Calculated properties

formula; case; functional; remark; result
amorphous SiO2 with 4.1 F per nm²; etch step (*O)3SiF + HF(g) → (*O)2SiF2 + *OH (HF breaking the Si-O back bond), at the Si that starts bonded to F at 1.56, O at 1.61, O at 1.62 and O at 1.64 Å, whose 1.64 Å bond breaks, 1.45 nm² cell; transition-state theory on HSE06-D3(BJ)//r2SCAN+rVV10 with a CCSD(T) cluster correction; "r2SCAN+rVV10 missed its lab check on barriers; one patch of a glass that a learned potential made; one site of one small amorphous model; the surface is metastable, as it has a lower form"; "base-10 logarithm of the reaction rate in s⁻¹ per unoccupied site, starting from the gaseous reactant at 1 Torr and 25 °C -16.9; base-10 logarithm of the reaction rate in s⁻¹ per unoccupied site, starting from the gaseous reactant at 1 Torr and 250 °C -8.6; base-10 logarithm of the reaction rate in s⁻¹ per unoccupied site, starting from the gaseous reactant at 1 Torr and 600 °C -4.1; log10 k (k in s⁻¹, reaction from the adsorbed state, 25 °C) -10.8; log10 k (k in s⁻¹, reaction from the adsorbed state, 250 °C) -1.2"
a-Si3N4 (4.3 F nm⁻², 4.3 NH nm⁻²); etch step H(g) → H (on the site's neighbour N), with none of the surface's bonds parted (the first reaction of H• near the Si-N back bond (to *NH) of (*N)2(*NH)SiF), near the site: one N that starts bonded to H at 1.01, Si at 1.69 and Si at 1.71 Å, 1.16 nm² cell; transition-state theory on r2SCAN+rVV10; "this method missed its lab check on barriers; another bond may react more easily; its edge-sharing tetrahedra may be unusually reactive; one patch of a glass that a learned potential made; one site of one small amorphous model; semilocal DFT tends to lower or remove radicals' barriers; the surface is metastable, as it has a lower form"; "base-10 logarithm of the reaction rate in s⁻¹ per unoccupied site, starting from the gaseous reactant at 1 Torr and 25 °C -6.9; base-10 logarithm of the reaction rate in s⁻¹ per unoccupied site, starting from the gaseous reactant at 1 Torr and 250 °C -1.9; base-10 logarithm of the reaction rate in s⁻¹ per unoccupied site, starting from the gaseous reactant at 1 Torr and 600 °C 0.8"
amorphous Al2O3 with no adsorbates or capping groups; etch step CH3Cl(g) → CH3 (on 1 O) + Cl (on 1 Al), with the surface's O-Al and O-Al formed, and O-Al parted (CH3Cl breaking its C-Cl bond), 1.11 nm² surface cell; transition-state theory on HSE06-D3(BJ)//r2SCAN+rVV10; "not checked against measurements; one patch of a glass that a learned potential made"; "base-10 logarithm of the reaction rate in s⁻¹ per unoccupied site, starting from the gaseous reactant at 1 Torr and 250 °C -1.8; base-10 logarithm of the reaction rate in s⁻¹ per unoccupied site, starting from the gaseous reactant at 1 Torr and 600 °C -0.1; log10 k (k in s⁻¹, reaction from the adsorbed state, 25 °C) -7.0; log10 k (k in s⁻¹, reaction from the adsorbed state, 250 °C) 1.4; log10 k (k in s⁻¹, reaction from the adsorbed state, 600 °C) 5.9"
Si(110), with one F on each top Si atom; etch step (*Si)(*SiF)2SiF + HCl(g) → (*Si)(*SiF)SiClF + *SiHF (HCl breaking the Si-Si chain bond), 1.25 nm² cell; transition-state theory on RPBE//r2SCAN+rVV10; r2SCAN+rVV10 missed its lab check on barriers; "base-10 logarithm of the reaction rate in s⁻¹ per unoccupied site, starting from the gaseous reactant at 1 Torr and 25 °C -32.8; base-10 logarithm of the reaction rate in s⁻¹ per unoccupied site, starting from the gaseous reactant at 1 Torr and 250 °C -17.5; base-10 logarithm of the reaction rate in s⁻¹ per unoccupied site, starting from the gaseous reactant at 1 Torr and 600 °C -9.3"